DFT results

compound & symmetry & method & field gradient Vzz (Sn) [×10²¹ V/m²] & field gradient's asymmetry (Sn) & field gradient Vzz (Si) [×10²¹ V/m²] & field gradient's asymmetry (Si) \\
\hline
ordered Mg₇Sn₀.₅Si₀.₅ & No. 187 & r2SCAN & 3.60 & 0.00 & 0.64 & 0.00 \\